Calculated properties

| Crystal | Symmetry | Method | ΔE_mix vs. P-1 BiTe2Cl4 and P-1 BiSe2Cl4 [meV per atom] |
|---|---|---|---|
| Bi2Te3SeCl8 | P1 | rev-vdW-DF2 | -6.388 |